Simulation summary

GGA-PBEsol predicts that InPS3 (Immm) has a speed of sound (longitudinal, polycrystalline) of 3.266 km/s, a transverse acoustic velocity v_T in polycrystalline form of 1.921 km/s and a Debye temperature Θ_D from the average sound velocity of 224.1 K.